According to LAK on r2SCAN geometries, an O atom (bonded to 2 In and 1 Ga at 1.84 to 2.12 Å) in a-InGaZnO (In:Ga:Zn = 2:3:1) (melt-quench model no. 7, without defects) (remark: such values missed their lab check; a learned potential made the glass) has an oxygen-17 quadrupolar coupling C_Q of 4.40 MHz. According to r2SCAN with semicore states, an O atom (bonded to 1 In and 2 Ga at 1.82 to 2.10 Å) (the higher in coupling of 2 such) in a-InGaZnO (In:Ga:Zn = 1:4:1) (melt-quench model no. 4, without defects) (remark: such values missed their lab check; a learned potential made the glass) has an oxygen-17 quadrupolar coupling C_Q of 6.20 MHz. At the HSE06 on r2SCAN geometries level, an O atom (bonded to 4 In; to 3 In without the defect; 3.45 Å from the defect) at interstitial H (charge -1; as a hydroxyl; nearest metals Ga at 2.4 Å, In at 2.6 Å, Ga at 2.8 Å, In at 3.0 Å and In at 3.1 Å) in amorphous In-Ga oxide (In:Ga = 2:1) (remark: such values missed their lab check; a learned potential made the glass; metals trap two of the electrons, and in HSE06 such forms are almost never as stable as charge +1) shows an oxygen-17 quadrupolar coupling C_Q of 2.69 MHz. According to r2SCAN with semicore states, an O atom (bonded to 2 Ga and 1 Zn at 1.82 to 2.00 Å) in non-crystalline Ga-Zn oxide of metal composition Ga:Zn = 1:1 (melt-quench model no. 7, without defects) (remark: such values missed their lab check; a learned potential made the glass; the sign means little, as η is near 1) has an oxygen-17 quadrupolar coupling C_Q of -4.40 MHz.